HSE06 on r2SCAN geometries predicts that a Ga atom (bonded to 4 O; 3.35 Å from the defect) at interstitial H (charge +1; as a hydroxyl; nearest metals Ga at 2.4 Å, Zn at 2.5 Å, Zn at 2.7 Å, Zn at 2.7 Å and Zn at 3.2 Å) in a-InGaZnO<sub>4</sub> at a low density of 4.75 g/cm³ (remark: such values missed their lab check; a learned potential made the glass) has a C_Q(⁷¹Ga) of 28.6 MHz.

LAK on r2SCAN geometries predicts that a Ga atom (bonded to 5 O; 2.16 Å from the defect) at an O vacancy holding one H (charge -1; as H on metal; the missing O was bonded to 3 Ga; nearest metals Ga at 1.7 Å, Ga at 1.9 Å, Ga at 2.2 Å, Ga at 2.7 Å and Ga at 3.2 Å) in Ga<sub>2</sub>O<sub>3</sub> with an amorphous structure (remark: such values missed their lab check; a learned potential made the glass; metals trap two of the electrons, and in HSE06 such forms are almost never as stable as charge +1) has a C_Q(⁷¹Ga) of -17.6 MHz.